1. monoclinic Si16OS31 (space group C2, no. 5): B3LYP average volume per atom 23.7 Å3/atom
2. tetragonal ErTiGe (space group P4/nmm, no. 129): r²SCAN E_f -0.81 eV/atom
3. monoclinic Na3Ti8O16 (space group Pm, no. 6): r²SCAN (remark: the magnetic order is undecided) largest site-resolved magnetic moment 0.31 μB, net magnetization 0.12 T, absolute spin polarisation at the Fermi level 100 %, magnetic energy difference ΔE = E_other − EFM (lowest-energy other order) 1 meV per magnetic atom
4. tetragonal RbCuF4 (space group I4/mcm, no. 140): r2SCAN+U E_f -2.09 eV/atom
5. cubic Mg3NiO4 (space group Pm-3m, no. 221): HSE calculated direct band gap 5.49 eV, crystallographic density Dx 4.42 g cm⁻³, energy above the lowest-energy combination of other phases -5 meV atom⁻¹
6. orthorhombic La2Zn5Al (space group Cmcm, no. 63): r²SCAN average volume per atom 21.0 Å3/atom
7. tetragonal VAu4 (space group I4/m, no. 87), (301) facet: r²SCAN work function 4.48 eV
8. orthorhombic Li2MgSiSe4 (space group Pmn2_1, no. 31): r2SCAN+rVV10 magnetic moment 0.00 Bohr magnetons per atom
9. orthorhombic PbSnO2 (space group Pmmn, no. 59): r2SCAN+rVV10 E_f -1.10 eV/atom
10. SrPt2Zn9 (space group I41/amd): r²SCAN E_f -0.43 eV/atom
11. gurimite (Ba3V2O8): a learned potential, harmonic, on a structure that the potential relaxed and DFT didn't MLIP-predicted lowest ω_opt(Γ) (< 0 if imaginary) 39 cm-1, ω_max(Γ) (MLIP, no LO-TO splitting) 871 cm-1, lowest phonon frequency at cell-doubling wavevectors from a machine-learning potential (negative if imaginary) 24 cm-1, largest imaginary phonon frequency from a machine-learning potential (given as negative, 0 if none) 0 cm-1, phonon ω_max (MLIP) 950 cm-1, mean phonon frequency ⟨ω⟩ (MLIP) 334 cm-1
12. hexagonal Hf3Nb2Ga3 (space group P6_3/mcm, no. 193), (11-21) facet: r²SCAN specific surface energy 2.32 J m⁻²